DFT results

free-standing monolayer 1T-PtSe₂ with one Pt vacancy and one adsorbed Ir atom was studied in rev-vdW-DF2 on r2SCAN+rVV10 geometries (remark: the same calculation in r2SCAN+rVV10 missed its lab check; a much deeper state that heals the lattice may be missing; a lower state that displaces an atom of the sheet isn't counted), where its binding energy (at its deepest site, against the free atom, positive if bound) equals 7.39 eV and its energy relative to an adatom on the pristine sheet (at its deepest site) equals -3.26 eV.
Within r2SCAN+rVV10, Mo(C6H6)2 adsorbed on bare β-Mo2N(001) (coverage 0.69 per nm², intact) (remark: partly dissociated, with a bond stretched by over 18%; the surface is metastable, as it has a lower form) is found to have a net Bader charge on the adsorbate of -1.50 e and a work function change on adsorption of -0.58 eV.
A surface W atom (bonded to H and 10 W; level with the adsorbate-free surface's top heavy atom; one of 2 alike) beside reacted NH2 (split into NH (on W) and H (on W)) on bare W(110) surface (at a coverage of 0.88/nm²) was studied in PBEsol ΔSCF on r2SCAN+rVV10 geometries (remark: its lab check passed, but had no case like this; other products may be lower), where its core-level W 4f7/2 binding energy (from the Fermi level, calibrated to one measured line) equals 31.23 eV and its core-level W 4f7/2 binding-energy shift (relative to the substrate's own line) equals -0.16 eV.
Within r2SCAN, interstitial Ni in zinc-blende AlAs [F-43m] (neutral) is found to have a distance from Ni to As (the 3 nearest As) of 2.38 Å, a stretching force constant between Ni and As (the 3 nearest As) of 3.8 eV/Å², a distance from Ni to Al (the 3 nearest Al) of 2.45 Å and a stretching force constant between Ni and Al (the 3 nearest Al) of 2.2 eV/Å².
Within HSE06 on r2SCAN+rVV10 geometries, Al_Hf at the 180° domain wall on (110) in polar orthorhombic HfO₂ (space group Pca2_1) (with the tetragonal pattern reversed and the polar layers in register, charge -1, defect at (0, 0, 0) of the non-polar parent's cell, one defect per 73 Å² of wall, wall moving with oxygen crossing the cation plane) (remark: not checked against measurements; depends on the cell's width; a lower path may be missing; uncorrected for its images' field, which can attract the wall) is found to have a barrier for the wall to step through the defect (easier direction) of 0.364 eV, a barrier for the wall to step through the defect (harder direction) of 0.548 eV, a highest overall climb for the wall to pass the defect (easier direction) of 0.526 eV and a highest overall climb for the wall to pass the defect (harder direction) of 0.548 eV.
Random substitution of aluminum by molybdenum in Al₈Mo₃ [C2/m, monoclinic] (6.1 defects per 100 lattice sites, i.e. 8% of the Al sublattice) was studied in PBEsol, where its density of states at the Fermi level equals 0.34 states/(eV atom).
the aqueous conversion of [Bi(C6H5N3)(H2O)8]³⁺ (tricapped trigonal prismatic, singlet, ligand bound by 1 ring N, protonated at ring N) to [Bi(C6H5N3)(H2O)7]³⁺ (square antiprismatic, singlet, ligand bound by 1 ring N, protonated at ring N) (balanced by liquid water; ligand, in any protonation state: benzotriazole) was studied in r2SCAN-D4/SMD//B3LYP-D4 with no outer waters (remark: not checked against measurements), where its standard Gibbs energy change at 25 °C equals -2.0 kJ/mol.
Within ωB97X-D3(BJ), the gas-phase oxidative addition RhCp + NH3 → RhH(NH2)Cp is found to have a reaction entropy at 298 K and 1 bar of -153.9 J/(mol K) and a zero-point contribution to the reaction enthalpy of 5.0 kJ/mol.
Within r2SCAN+rVV10, Al(NMe2)3 adsorbed on bare Si(100), with buckled dimers (p(2×2)) (coverage 0.85 per nm², intact) is found to have a net Bader charge on the adsorbate of -0.17 e and a vacuum level shift on adsorption of -1.32 eV.
the gas-phase dissociative ionization e⁻ + TMDSO → CH3SiHOSiH(CH3)2⁺ (rearranged) + CH3 + 2 e⁻ (parent molecule: 1,1,3,3-tetramethyldisiloxane) was studied in PBE0-D3(BJ)//ωB97X-D3(BJ) (remark: not checked against measurements), where its thermochemical threshold energy at 0 K equals 9.95 eV.
The etch step (*Ge)(*GeCl)(*Si)SiCl + HCl(g) → (*Ge)(*GeCl)SiCl2 + *SiH (HCl breaking the Si-Si back bond) on Si₀.₅Ge₀.₅(100)-(2×1) slab with every dimer atom bonded to a single Cl (1.22 nm² supercell) was studied in RPBE//r2SCAN+rVV10 (remark: not checked against measurements; one random arrangement of the alloy), where its adsorption energy before reaction (negative if bound) equals 0.07 eV and its reaction energy (from the separated reactants to the product) equals 0.69 eV.
Al(N(CH3)2)I2 adsorbed on Al-terminated Al3Ti(110) was studied in detailed balance with unit sticking on RPBE//rev-vdW-DF2 (remark: the same calculation in rev-vdW-DF2 missed its lab check on binding energies), where its log10 of the desorption rate constant in s⁻¹ (200 °C) equals 5.0, its log10 of the desorption rate constant in s⁻¹ (300 °C) equals 7.4 and its log10 of the desorption rate constant in s⁻¹ (400 °C) equals 9.0.